rev-vdW-DF2 gives solid Zr(C9H15N2Si)4 (C9H15N2Si has SMILES Cc1cc[n-]c(=N[Si](C)(C)C)c1) (molecular crystal, space group P1̄, Z = 4 in the primitive cell) (remark: this method missed its lab check on differences between like compounds; this functional's sublimation energies depend on the pseudopotentials) a vibrationless sublimation energy Δ_subE at 0 K of 182.4 kJ/mol, a latent heat of sublimation at 298 K, estimated by subtracting 2RT from the static energy of 177.4 kJ/mol, a crystal dissociation energy into unrelaxed monomers of 200.2 kJ/mol and an energy of the gas-phase optimised molecule relative to the isolated molecule in its crystal conformation of -17.9 kJ/mol.

r2SCAN+rVV10//rev-vdW-DF2 predicts that CCHCHCHCC on Pt(111) (remark: the same calculation in rev-vdW-DF2 missed its lab check) has an E_f (vs. CH₄(g), H₂(g)) of 7.42 eV.

PBEsol on r2SCAN geometries gives Fe interstitial migration in ZrC (space group Fm3̄m) a magnetic moment of Fe at the transition state of 0.5 Bohr magnetons.

rev-vdW-DF2//r2SCAN+rVV10 gives the etch reaction SnF4(s) + 3 CH3COOH(g) → SnF(CH3COO)3(g) + 3 HF(g) of SnF₄(s) (space group I4/mmm) (remark: only r2SCAN+rVV10 has a lab check's verdict) a ΔE_overall per atom removed of 0.84 eV.

rev-vdW-DF2 on r2SCAN+rVV10 geometries gives the reaction Si-N + HCl → Si-Cl + H-N of one molecule with one Si-N bond in Si₅₂N₅₆H₁₆ model of Si-rich a-SiN:H with 13% hydrogen content (lowest of all such bonds tested) (remark: barely checked against measurements; the glass is a bond-switching model; probably about 0.2 eV too low, to judge by coupled cluster on molecules; the attacked bond doesn't fully break) an E(TS) − E(free molecule) − E(empty glass) of -0.25 eV.

hybrid DFT (HSE06) gives Al-site Sn in sapphire (Al₂O₃) (N↑ − N↓ equivalent to 1 μB at q = 0 and 0 μB at q = -1) (remark: one charge is never the lowest (negative U); such energies were too low in their lab check) a vertical luminescence energy for conduction-band electron capture, initial defect charge 0 of 0.85 eV, a vertical defect-to-conduction-band transition energy, initial charge -1 of 3.93 eV, a vertical photoluminescence energy for hole capture at charge -1 of 4.19 eV and a vertical optical ionization energy, hole to the valence band, initial charge state 0 of 7.27 eV.

DFT (r2SCAN) predicts that a Zn atom (bonded to 5 O; 3.44 Å from the defect) at an O vacancy holding one H (charge -1; as H on metal; the missing O was bonded to 2 Ga and 1 Zn; nearest metals Ga at 1.6 Å, Zn at 1.7 Å, Ga at 1.9 Å, Ga at 2.9 Å and Zn at 3.4 Å) in amorphous mixed oxide of indium, gallium and zinc in the atomic proportions 1:3:2 (remark: not checked against measurements; a learned potential made the glass; it may ionize in a larger cell; metals trap two of the electrons, and in HSE06 such forms are almost never as stable as charge +1; without the cell's charged background, about 0.2 eV higher per unit of positive charge; with the core hole its sign may differ) has an initial-state chemical shift of the Zn 1s binding energy from its mean in the defect-free film of 0.04 eV and a Zn 1s binding energy shift in the initial-state approximation, relative to the same atom without the defect of -0.11 eV.

DFT (r2SCAN) gives an O atom (bonded to 1 In, 1 Ga and 1 Zn; 3.99 Å from the defect) at an O vacancy holding one H (charge -1; as H on metal; the missing O was bonded to 2 In, 1 Ga and 1 Zn; nearest metals In at 1.8 Å, Zn at 1.9 Å, Ga at 2.3 Å, In at 2.6 Å and Zn at 3.0 Å) in glassy InGaZnO₄ (remark: such values missed their lab check; a learned potential made the glass; it may ionize in a larger cell; metals trap two of the electrons, and in HSE06 such forms are almost never as stable as charge +1) a ¹⁷O quadrupolar coupling constant C_Q of 4.31 MHz and an electric field gradient asymmetry parameter of 0.78.

optB88-vdW//rev-vdW-DF2 gives the reaction HCHO* → HCO* + H* on Ru(0001) precovered with 1.9 (EtCp) per nm² (1.59 nm² cell) (remark: not checked against measurements; an adsorbed state may be short-lived) a ΔEr (each adsorbed species calculated separately) of -0.30 eV.

DFT (r2SCAN) gives a Zn atom (neighbours O at 1.91, 1.93, 2.00 and 2.03 Å; nearest metal Ga at 2.84 Å; 2.54 Å from the defect) at an O vacancy (charge +2; the missing O was bonded to 3 Ga and 1 Zn; nearest metals Ga at 1.9 Å, Ga at 2.3 Å, Zn at 2.5 Å, Ga at 2.8 Å and Ga at 3.0 Å) in amorphous gallium zinc oxide with an atomic Ga:Zn ratio of 5:1 (remark: not checked against measurements; a learned potential made the glass; includes a lasting rearrangement of the glass; without the cell's charged background, about 0.2 eV higher per unit of positive charge; with the core hole its sign may differ) an initial-state chemical shift of the Zn 1s binding energy from its mean in the defect-free film of -0.14 eV and a Zn 1s binding energy shift in the initial-state approximation, relative to the same atom without the defect of -0.32 eV.

DFT (r2SCAN) gives an O atom (bonded to 1 In and 2 Ga; 3.80 Å from the defect) at an O vacancy holding one H (charge -1; as H on metal; the missing O was bonded to 1 In and 2 Ga; nearest metals Ga at 1.8 Å, In at 2.1 Å, Ga at 2.1 Å, Ga at 3.4 Å and Ga at 3.6 Å) in amorphous In-Ga oxide (In:Ga = 1:5) (remark: not checked against measurements; a learned potential made the glass; metals trap two of the electrons, and in HSE06 such forms are almost never as stable as charge +1; without the cell's charged background, about 0.2 eV higher per unit of positive charge; with the core hole its sign may differ) an initial-state chemical shift of the O 1s binding energy from its mean in the defect-free film of -0.01 eV and an O 1s binding energy shift in the initial-state approximation, relative to the same atom without the defect of -0.09 eV.

DFT (r2SCAN) predicts that Sb interstitial in a-TiN (largest-void insertion with ionic relaxation, mean of the per-site values) (remark: a learned potential made the glass) has a Bader charge of Sb at the saddle point of the lowest-barrier hop of -0.36 e, an atoms-in-molecules (AIM) volume of Sb at the saddle of the easiest diffusion jump of 25.7 Å³, a magnetic moment of Sb at the saddle point of the lowest-barrier hop of 0 Bohr magnetons and a nearest-neighbour distance of Sb at the saddle point of the lowest-barrier hop of 2.25 Å.

DFT (r2SCAN) predicts that an O vacancy filled by one H in amorphous In-Ga-Sn oxide, In:Ga:Sn atomic ratio 1:1:1 (q = +1, H–Ga = 1.62 and 1.90 Å, nearest O at 2.69 Å from H) (remark: a learned potential made the glass; this method's wavenumbers just missed their lab check) has a top harmonic frequency among the H vibrations of 1696 1/cm and a Bader charge on H of -0.45 e.

rev-vdW-DF2//r2SCAN+rVV10 predicts that atomic N adsorbed on β-Si3N4(0001) with 6.0 Si-H and 6.0 NH per nm² (coverage 0.67 per nm², reacted: NH (with H from the surface, on Si)) (remark: not checked against measurements; other products may be lower) has an energy of reactive adsorption from the gas phase, negative for exothermic adsorption of -4.12 eV.

r2SCAN molecular dynamics gives the recoil ejection of F from the surface of F-modified TiN(100) (N → 3 F, 5.6 per nm²), initially bare (10.77 eV F recoil perpendicular to and away from the surface, site 2.81 Å below the outermost atom, 3 F–Ti surface bonds, cell area 0.71 nm², 0 K, one run) a restoring force F acting on the recoiling F atom at 5.21 fs of 2.01 eV/Å, a restoring force F acting on the recoiling F atom at 10.69 fs of 3.24 eV/Å, a restoring force F acting on the recoiling F atom at 15.65 fs of 3.91 eV/Å, a restoring force F acting on the recoiling F atom at 22.46 fs of 3.14 eV/Å, a restoring force F acting on the recoiling F atom at 30.44 fs of 1.69 eV/Å and a restoring force F acting on the recoiling F atom at 37.9 fs of 0.93 eV/Å.

r2SCAN ΔSCF predicts that the O–Cl complex (Oᵢ–Cl_C) in 4H-SiC (4H polytype, charge +3, on the C site with 4 Si at 1.88 to 1.90 Å, atom: C with 1 O at 1.43 Å and 3 Si at 1.81 to 1.88 Å, 1.4 Å from the defect) (remark: such values missed their lab check) has a carbon 1s core-electron binding energy minus its value at the same site in the defect-free lattice of 2.36 eV, a C 1s binding energy minus its site-averaged value in the defect-free lattice of 2.34 eV, an initial-state contribution to the C 1s core-level shift relative to the same site in the perfect crystal of 2.16 eV and a final-state term of the C 1s CLS (referenced to the equivalent site in the defect-free bulk) of 0.20 eV.

hybrid DFT (HSE06) gives a Si dangling bond (backed by two Si and one Ge) with added OH near the interface of SiO2 on Si0.5Ge0.5(001) strained to Si (0.8 Å into the Si0.5Ge0.5 from interface 2) (remark: one site in one model; shallow levels aren't counted; a lower structure may be missing; its depth differs with its charge) a charge state stable throughout the band gap of Si₀.₅Ge₀.₅ of 0.00 e.

HSE06//r2SCAN+rVV10 predicts that Si₀.₅Ge₀.₅(100) with the buckled-dimer p(2×2) reconstruction, originally bare, with an adsorbed O density of 0.8 atoms nm⁻² (cell area 1.23 nm²) (remark: a rebuilt layer, which a real surface needn't reach; one random arrangement of the alloy; r2SCAN+rVV10 missed its lab check on level shifts) has a vacuum-level shift ΔE_vac from the unmodified surface, with the slab-interior potential as reference of 0.01 eV.

LAK on r2SCAN geometries predicts that an O atom (bonded to 2 In and 1 Ga; 2.60 Å from the defect) at an O vacancy holding one H (charge -1; as H on metal; the missing O was bonded to 1 In and 2 Ga; nearest metals In at 1.8 Å, Ga at 1.8 Å, Ga at 2.4 Å, Zn at 2.8 Å and In at 2.9 Å) in amorphous mixed oxide of indium, gallium and zinc in the atomic proportions 2:3:1 (remark: such values missed their lab check; a learned potential made the glass; metals trap two of the electrons, and in HSE06 such forms are almost never as stable as charge +1) has a ¹⁷O quadrupolar coupling constant C_Q of 4.76 MHz.

ωB97M-V/SMD//B3LYP-D4 with no outer waters predicts that aqueous [Au(C2H3N3)2(H2O)2]³⁺ (square planar, singlet, ligand bound by 2 ring N, protonated at ring N ×2; ligand, in any protonation state: 1,2,4-triazole) has a Wiberg bond index between Au and the ring N of the ligand of 0.50, a smallest Wiberg bond order among the Au–OH2 bonds of 0.32 and a maximum gold–water bond order (Wiberg) of 0.34.

RPBE//rev-vdW-DF2 predicts that the elementary step SiH₂I₂* → SiH₂I* + I* on the Cp-precovered (4.0 per nm²) Si-terminated CoSi₂(111) surface (A = 1.49 nm²) (remark: the layer has a lower arrangement that the search missed; a lower path may have been missed; no saddle, and the path may rise further) has a peak energy of the proposed reaction pathway with respect to the gaseous reactant of 2.35 eV.

rev-vdW-DF2 with HSE06 band edges predicts that interstitial Ag in Ge4Se3S (space group P-1) (an ordered alloy, with the pure elements as reservoirs) (remark: a lower state may be missing; not checked against measurements) has a formation energy (EF = Eg/2) of 1.24 eV and a favoured charge state with the Fermi energy at the middle of the band gap of 1 e.

DFT (r2SCAN) gives N substituting for O near the a-Al₂O₃/a-InGaZnO₄ interface (5.2 Å into the amorphous Al2O3 from interface 2, at a site bonded to 3 Al, Fermi level at the VBM of amorphous InGaZnO4, against N2 molecules and O2 molecules) (remark: one site in one model; includes a wider rearrangement of the stack; not converged with the cell's size; an unsure charge correction; not checked against measurements) a ΔEf, charge state +5 of -0.24 eV and a ΔEf, charge state +3 of 2.37 eV.

r2SCAN+rVV10 gives free-standing graphene with a 16-atom hole (four rings, fused as in pyrene) whose 10 rim atoms are replaced by O (repeating cell of 112 sheet atoms) a net spin magnetisation of 0.00 Bohr magnetons, a radius of the widest straight channel through the sheet (to the nuclei) of 3.94 Å, an out-of-plane buckling of 0.00 Å and a largest displacement of an atom as the defect relaxes of 0.09 Å.

DFT (r2SCAN) predicts that an O atom (bonded to 2 Ga and 2 Zn; 3.69 Å from the defect) at an O vacancy with one H 3.3 Å away (charge -1; as H on metal; the missing O was bonded to 2 Ga and 1 Zn; the metals nearest to the vacant site are In at 1.5 Å, Ga at 1.8 Å, Zn at 2.1 Å, In at 3.2 Å and Ga at 3.3 Å) in amorphous mixed oxide of indium, gallium and zinc in the atomic proportions 1:2:1 (remark: such values missed their lab check; a learned potential made the glass; metals trap two of the electrons, and in HSE06 such forms are almost never as stable as charge +1; the sign means little, as η is near 1) has a ¹⁷O quadrupolar coupling constant C_Q of -2.05 MHz and an electric field gradient asymmetry parameter of 0.99.

RPBE//r2SCAN+rVV10 gives the etch step COF2(g) → COF (on 1 Hf and 1 O) + F (on 2 Hf), with the surface's O-Hf formed, and Hf-O and O-Hf parted (COF2 breaking its C-F bond) on bare a-HfO₂ (cell area 1.19 nm²) (remark: not checked against measurements; one patch of a glass that a learned potential made) a binding energy of the reactant on the surface before reaction (negative if bound) of -0.08 eV and an energy of the product relative to the separated reactants of -1.87 eV.

PBEsol on r2SCAN geometries predicts that Nb-site Pd in NbB₂ (space group P6/mmm) (remark: not checked against measurements) has a Pd impurity formation energy, referenced to bulk Pd and bulk Nb of 3.04 eV.

LAK on r2SCAN geometries gives a Ga atom (bonded to 4 O; 3.90 Å from the defect) at an O vacancy holding one H (charge +1; as H on metal; the missing O was bonded to 2 In and 2 Zn; nearest metals Zn at 2.0 Å, In at 2.1 Å, In at 2.1 Å, Ga at 3.7 Å and Ga at 3.7 Å) in amorphous mixed oxide of indium, gallium and zinc in the atomic proportions 5:1:6 (remark: such values missed their lab check; a learned potential made the glass; includes a lasting rearrangement of the glass) a ⁷¹Ga C_Q of -14.1 MHz.

DFT (r2SCAN) predicts that Zn on Si's site next to interstitial Cr in diamond cubic Si (space group Fd-3m) (in its lowest form at each charge) has a lowest principal elastic dipole moment at charge 0 (positive sign: defect expands the lattice) of 1.1 eV, a P2 (q = 0), elastic dipole tensor eigenvalue with P1 ≤ P2 ≤ P3 (positive for expansion) of 4.7 eV and a P1 in the 0 charge state (elastic dipole principal values ordered P1 ≥ P2 ≥ P3, positive for dilatation of the crystal) of 7.6 eV.

DFT (r2SCAN) predicts that interstitial B at the metastable form of the coincidence interface of C54 TiSi2(001) with N-terminated wurtzite AlN(000-1) (lowest-energy configuration, one solute atom per 0.79 nm² of interface, 4:9 surface-cell coincidence, in-plane rotation of 0.1°, in-plane strains of 2.5% and 1.9% in AlN, a the shortest and c the longest lattice vector) (remark: an idealized interface, with no sites tried inside the AlN; the clean interface may be only metastable) has a shortest B-Si distance from the solute of 2.04 Å, a shortest B-Ti distance from the solute of 2.27 Å, a Bader charge of the B solute of -2.12 e and a boron solute atomic volume from Voronoi analysis of 11.2 Å³.

ωB97X-D3(BJ) predicts that the product complex of the gas-phase ligand exchange PtH(CH3)2Cp + AlH3 → PtH2(CH3)Cp + AlH2(CH3) (singlet spin state) has a separation of the aluminum and carbon atoms between which the reaction forms a bond of 1.97 Å and a MBO of the Al–C bond that forms in the reaction of 1.07.

HISS gives an O vacancy near the interface of orthorhombic HfO2(100) on amorphous SiO2 (0.3 Å into the orthorhombic HfO2 from interface 1, total charge +2, reaction: H in the O vacancy + H on a nearby anion → the vacancy + H2) (remark: one path at one site in one model; an end point may not be fully relaxed; the path dips below its end; not checked against measurements) a ΔE = E_final − E_initial of -0.27 eV.